Task: estimate the r2SCAN result for an Al–N defect pair (Al_Ga–N_i) in wurtzite GaN (space group No. 186) (minimum-energy configuration at every charge state) (remark: not checked against measurements).
Answer: ΔV_rel (q = -1, EF = EV) 9.3 Å3, defect relaxation volume in charge state -1 at EF = E_CBM 3.6 Å3, formation energy shift per percent of tensile biaxial (001) strain, q = -1, at EF = EV -233 meV/%, rate of change of the formation energy with uniaxial-stress tensile strain along [100], q = -1, Fermi energy at the valence band edge, lowest value over orientations -116 meV/% and max. dE_f/dε over orientations (uniaxial stress ∥ [100], tensile ε > 0, q = -1, EF = E_VBM) -23 meV/%

Task: estimate the r²SCAN on HSE06 geometries result for Cr on Al's site in α-Al2O3 (space group R-3c) (charge -1, spin 2, about C1 symmetry, nucleus: O with 3 Al at 1.79 to 1.91 Å and 1 Cr at 2.04 Å, 2.04 Å from the atom with the most spin) (remark: in a test radical the isotropic part was over 25% off the all-electron value).
Answer: isotropic part of the ¹⁷O hyperfine tensor -9.53 MHz and anisotropic ¹⁷O hyperfine coupling constant b (A∥ = a + 2b) -0.97 MHz